First-principles data

* TaN(001)/m-HfO2(001)/TaN(001) stack, model's 21 N atoms bonded to five Ta in the electrode in a stack: PBEsol on r2SCAN geometries (remark: atoms' shifts narrowly missed their lab check; one small model of the interface; the stack has a lower, rebuilt form) mean initial-state N 1s CLS relative to the average BE in the electrode interior -0.20 eV, minimum initial-state N 1s core-level shift relative to the mean line inside the electrode -0.57 eV, maximum initial-state contribution to the N 1s binding-energy shift, measured from the mean line inside the electrode 0.45 eV
* interstitial O in a TiN(001)/a-Ta2O5/TiN(001) stack, 2.2 Å into the electrode, measured from interface 1, 8.6×10¹³/cm²: HSE (remark: one site in one model; the defect moves or rebonds away from this site; not checked against measurements) E_f at the electrode's EF (O2 molecule reference) 0.88 eV
* reaction Ni(dmap)2(g) + H2(g) → Ni(s) + 2 CH3CHCHN(CH3)CH3(g) + 2 H2O(g), dmap: 1-dimethylamino-2-propoxide: RPBE//rev-vdW-DF2 (remark: this method missed its lab check, putting depositions too far uphill) ΔEel for the reaction -1.01 eV, ΔrG at 200 °C, pi = 1 bar for every gas -3.15 eV, ΔrG at 300 °C, pi = 1 bar for every gas -3.59 eV, ΔrG at 400 °C, pi = 1 bar for every gas -4.02 eV
* tetragonal Ni11Zr9 (space group I4/m, No. 87), DFT-r2SCAN optimised crystal structure: r²SCAN ballistic conductance per unit area across the (001) plane 0.288 ×10¹⁵ S/m², ballistic conductance per unit area across the (100) plane 0.299 ×10¹⁵ S/m², ballistic conductance per unit area across the (110) plane 0.299 ×10¹⁵ S/m², ballistic conductance per unit area across the (101) plane 0.294 ×10¹⁵ S/m², ballistic conductance per unit area across the (111) plane 0.294 ×10¹⁵ S/m²
* amorphous Si3N4 with 4.3 NH2 and 4.3 NH per nm², (ethylcyclopentadienyl)(pyrrolyl)ruthenium adsorbed on a full inhibitor layer of acetic acid (bound by AcOH + NH2* → C2H3O2* + NH3; 4.3 per nm²), 1.16 nm² cell, gas at 10 Pa: transition-state theory on ωB97M-V//r2SCAN+rVV10 (remark: not checked against measurements; one patch of a glass that a learned potential made; the slab has a lower form; with estimated vibrations) log10 of the equilibrium fractional coverage by the intact molecule at 250 °C, ignoring reactions -5.4
* AlAs (space group F-43m), Be on Al's site at the antiphase boundary on (110), after sliding sideways from the ideal structure, charge -1: PBEsol on r2SCAN geometries (remark: not checked against measurements) E_seg at the site nearest the fault plane, negative for binding 0.130 eV, minimum segregation energy among sites near the fault, negative if attractive -0.004 eV
* methylated amorphous SiO2 (a model of SiOCH), with 2.8 Si-CH3 and 1.4 OH per nm², reaction O-H* + Ru(EtCp)2 → O-Ru(EtCp)* + EtCpH (Ru(EtCp)2 = bis(ethylcyclopentadienyl)ruthenium), 1.45 nm² cell: r2SCAN+rVV10 (remark: one patch of a glass that a learned potential made; the slab may have a lower form) net Bader charge of the reacting O atom at the TS -1.46 e, net Bader charge of the reacting H atom at the TS 0.43 e, net Bader charge of the reacting Ru atom at the TS 0.79 e
* non-polar orthorhombic (Pbcn) HfO2 with Dy on 6.25% of the cation sites and compensating vacancies on 1.56% of the O sites, stress-free, one quasi-random Hf30Dy2O63 cell: HSE06 on r2SCAN+rVV10 geometries (remark: not checked against measurements; 4f levels left out) calculated VBM–CBM gap (counting any defect levels) 5.00 eV
* H3PO4-induced splitting of Si(OSiH3)2(OH)-OSiH3 (SiO2 model cluster) at its Si–O bond with H3O⁺ as co-reactant under aqueous conditions, 3 additional explicit water molecules, 1 M preassociated etchant, associative pathway: ωB97M-V/C-PCM//B3LYP-D4 (remark: this method missed its lab check) Δ‡G at 25 °C (greatest increase from the reactants or any preceding local minimum) 76.3 kJ mol⁻¹, log10 of the Eyring rate constant per bond (s⁻¹) at 25 °C and 1 M preassociated etchant -0.6
* Mo(C2H4)F4 adsorbed on Mo(110): RPBE//rev-vdW-DF2 (remark: the same calculation in rev-vdW-DF2 missed its lab check; some starts fell apart, so it may be short-lived) formation energy referenced to solid Mo and gas-phase CH4, HF and H2 -0.86 eV
* the gas-phase dissociative ionization e⁻ + PtCl → Pt + Cl⁺ + 2 e⁻: PBE0-D3(BJ)//ωB97X-D3(BJ) (remark: not checked against measurements; a ground state's spin is unsure) thermochemical threshold Eth(0 K) 16.32 eV
* ferroelectric orthorhombic HfO2, Ru substituting for Hf (Ru_Hf), optimal growth conditions for doping, Ru at 0 eV and Hf at -7.76 eV on a chemical-potential scale where the pure elements are 0: r2SCAN with HSE06 band edges (remark: not checked against measurements) defect formation energy of the +3 charge state for EF at the valence band edge -1.68 eV, defect formation energy of the +2 charge state for EF at the valence band edge -1.40 eV, defect formation energy of the +1 charge state for EF at the valence band edge -0.52 eV, defect formation energy of the 0 charge state for EF at the valence band edge 1.59 eV, defect formation energy of the -1 charge state for EF at the valence band edge 4.39 eV, defect formation energy of the -2 charge state for EF at the valence band edge 8.24 eV
* gas-phase reaction SiCl3(OH) → SiCl2(OH) + Cl: a collision-limit estimate on r2SCAN-D4//PBE0-D3(BJ) (remark: not checked against measurements) log10 of the upper-bound first-order rate constant (s⁻¹) in the high-pressure limit at 200 °C -32.6, log10 of the upper-bound first-order rate constant (s⁻¹) in the high-pressure limit at 300 °C -23.9, log10 of the upper-bound first-order rate constant (s⁻¹) in the high-pressure limit at 400 °C -17.7
* the aqueous cleavage of the Si-O bond of Si(OSiH3)F2-OSiH3 (a cluster model of SiO2) by H2O2 (keeping its O-O bond), 3 further explicit waters, etchant at 1 mol/L, associative path: LC-ωPBE-D3(BJ)/SMD//B3LYP-D4 (remark: this method missed its lab check; in ωB97M-V/SMD it lies below a neighboring minimum, so is no barrier from that side) activation free energy ΔG‡ from the isolated reactants to TS1 at 25 °C (H transfer with formation of the Si-O bond) 52.4 kJ mol⁻¹
* orthorhombic PbIn4Sr3 (space group Cmcm, No. 63), r2SCAN-optimized geometry with lattice parameters a < b < c: r2SCAN + spin-orbit coupling + Boltzmann transport with a constant mean free path (remark: not checked against measurements) transverse orbital magnetoresistance Δρ/ρ at Bλ = 100 T nm (averaged over three axes) 4.9 %, transverse orbital magnetoresistance Δρ/ρ at Bλ = 1000 T nm (averaged over three axes) 140 %, orbital Δρ∥/ρ0 averaged over three axes at Bℓ = 100 T·nm 1.1 %, orbital Δρ∥/ρ0 averaged over three axes at Bℓ = 1000 T·nm 13 %
* amorphous In-Ga-Zn-O (In:Ga:Zn = 2:3:1), O atom (bonded to 2 In and 1 Ga; 3.16 Å from the defect) at an O vacancy holding one H (charge -1; as H on metal; the missing O was bonded to 1 In and 2 Ga; nearest metals Ga at 2.0 Å, In at 2.1 Å, Ga at 2.2 Å, Ga at 2.6 Å and Ga at 3.4 Å): HSE06 on r2SCAN geometries (remark: such values missed their lab check; a learned potential made the glass; it may ionize in a larger cell; metals trap two of the electrons, and in HSE06 such forms are almost never as stable as charge +1) ¹⁷O quadrupole coupling constant (C_Q) 4.94 MHz
* H:Si0.5Ge0.5(100)-(2×1) with both atoms of every dimer singly H-terminated, N atom (in C6H18N3Sn; bonded to 2 C and Sn; one of 3 alike) of reacted Sn(NMe2)4 (split into C6H18N3Sn (on Ge) and C2H6N (on Si)), at a coverage of 0.82/nm²: r2SCAN+rVV10 (remark: one random arrangement of the alloy; other products may be lower) N–C bond length 1.46 angstrom, N–Sn bond length 2.07 angstrom, height relative to the topmost heavy atom of the surface before adsorption 3.9 angstrom
* F at the hcp Ru Σ7 (21-30)[0001] symmetric tilt GB, 1 solute atom per 0.61 nm²: GGA-PBEsol (remark: the same calculation in r2SCAN missed its lab check) E_seg at the most favorable segregation site, relative to a substitutional site in bulk Ru (negative if bound) -2.23 eV
* the gas-phase dissociative ionization e⁻ + AlH(OiPr) → Al(OiPr)⁺ + H + 2 e⁻: ωB97M-V//ωB97X-D3(BJ) (remark: not checked against measurements) thermochemical threshold Eth(0 K) 9.95 eV
* gaseous MnO2F, name: fluorodioxomanganese: ωB97M-V//ωB97X-D3(BJ) (remark: a ground state's spin is unsure; spin-contaminated) O 2p character of the vertically ionized orbital 74 %, Mn 3d character of the vertically ionized orbital 18 %, F 2p character of the vertically ionized orbital 5 %, root-mean-square orbital radius r_rms of the electron removed by vertical ionization 1.5 angstrom
* Si(100)-(2×1):F with one F on each dimer atom, etch step (*Si)SiF3 → *SiF + SiF2(g) (SiF2 leaving; once the site has reacted with 2 F2), in-plane supercell area: 1.18 nm2: r2SCAN+rVV10 length of the Si–F bond formed in the reaction, in the product geometry 1.61 angstrom
* amorphous In-Ga-Zn oxide (In:Ga:Zn = 3:1:1), O atom (of a hydroxyl; neighbours In at 2.27 Å (which has 6 O), In at 2.28 Å (6 O), In at 2.62 Å (6 O); H at 0.972 Å; 0.97 Å from the defect) at interstitial H (charge +1; as a hydroxyl; nearest metals In at 2.6 Å, In at 2.6 Å, In at 3.0 Å, Ga at 3.2 Å and In at 3.8 Å): LAK ΔSCF on r2SCAN geometries (remark: a learned potential made the glass; without the cell's charged background, about 0.2 eV higher per unit of positive charge) core-electron binding energy shift ΔCEBE of O 1s from the O mean in the defect-free film 1.90 eV
* fluorinated α-Al2O3(1-102), with 8.2 terminal F and 8.2 bridging F per nm², surface Al atom (bonded to 5 O and F; 3.2 Å below the surface's top heavy atom; one of 10 alike): r2SCAN ΔSCF on r2SCAN+rVV10 geometries (remark: its lab check passed, but had no case like this; the surface is metastable, as it has a lower form) binding energy offset of the aluminum 2p3/2 photoemission peak from the substrate's own peak 0.30 eV, Al 2p3/2 core-level shift excluding final-state screening, relative to the same line of the substrate 0.15 eV, final-state contribution to the Al 2p3/2 core-level shift relative to the substrate peak 0.15 eV
* CuAl2 (space group I4/mcm), free-standing 0.75 nm thick (101) film, 12 atomic layers, both faces Al-terminated and cut 0.34 Å above the next Cu layer, with 4.3 H atoms/nm² adsorbed in an ordered layer on the top face, 300 K, current along [010]: r²SCAN (remark: not checked against measurements) Sharvin conductance per width GSh/W at a Fermi-level offset of -0.2 eV 5.29 G₀/nm, Sharvin conductance per width GSh/W at a Fermi-level offset of -0.1 eV 4.56 G₀/nm, Sharvin conductance per width GSh/W at a Fermi-level offset of +0.1 eV 5.51 G₀/nm, Sharvin conductance per width GSh/W at a Fermi-level offset of +0.2 eV 5.24 G₀/nm